Simulation summary

When a Ga atom (bonded to 4 O; 2.99 Å from the defect) at an O vacancy holding one H (charge -1; as H on metal; the missing O was bonded to 2 Ga and 1 Zn; nearest metals Zn at 1.8 Å, Ga at 1.8 Å, Ga at 2.4 Å, Ga at 3.0 Å and Ga at 3.2 Å) in amorphous GaZnO_x (Ga/Zn = 2/1) is calculated with r²SCAN (remark: such values missed their lab check; a learned potential made the glass; it may ionize in a larger cell; metals trap two of the electrons), the ⁷¹Ga quadrupolar coupling constant C_Q is 13.8 MHz and the asymmetry parameter of the nuclear quadrupole interaction is 0.39.